Within transition-state theory on ωB97M-V//r2SCAN+rVV10, the reaction O-H* + AsH3 → O-AsH2* + H2 on SiOCH model surface of methylated a-SiO$_{2}$ (2.8 Si-CH$_{3}$/nm², 1.4 OH/nm²) (1.45 nm² supercell, gas pressure 10 Pa) (remark: r2SCAN+rVV10 missed its lab check on sticking probabilities; one patch of a glass that a learned potential made; the slab may have a lower form) is found to have a log10 of the net rate per site in s⁻¹ at 150 °C, for this reaction in the absence of competing ones of -27.9, a log10 of the net rate per site in s⁻¹ at 250 °C, for this reaction in the absence of competing ones of -22.4, a log10 of the net rate per site in s⁻¹ at 350 °C, for this reaction in the absence of competing ones of -18.7 and a log10 of the net rate per site in s⁻¹ at 450 °C, for this reaction in the absence of competing ones of -15.9.